Computed values

Calculations on a regular C-C bond with added F near the interface of SiO2 on the polar faces of 4H-SiC (model 4) (1.1 Å into the 4H-SiC from interface 1, the Si face, (0001), of 4H-SiC against SiO2) with HSE06 (remark: one site in one model; the passivant doesn't stay bonded at the defect; not checked against measurements) yield a binding energy (positive if bound) relative to interstitial F 7.2 Å into the 4H-SiC (Fermi level at mid-gap of 4H-SiC) of 2.97 eV and a binding energy (positive if bound) relative to interstitial F 7.2 Å into the 4H-SiC (Fermi level at the CBM of 4H-SiC) of 2.97 eV.